Computed values

Formula & Symmetry & Method & Result \\
\hline
Cu$_{14}$PdZn & Amm2 & r2SCAN & mean Bader charge (Pd) -0.47 e; mean Bader charge (Cu) 0.01 e; mean Bader charge (Zn) 0.31 e \\
Ga$_4$Mn$_2$Y & I4/mmm & r2SCAN & mean Bader charge (Y) 1.56 e; mean Bader charge (Mn) 0.33 e; mean Bader charge (Ga) -0.55 e \\